Computed values

Compound & Symmetry & System & Method & DOS within ~0.2 eV of EF [states/eV per atom] \\
\hline
HfZrGe2(110) surface & Pmc21 & 9.4 Å thick film & r2SCAN+SOC & 0.546 \\
HfNiAl & P-62m & - & DFT (PBEsol) & 0.423 \\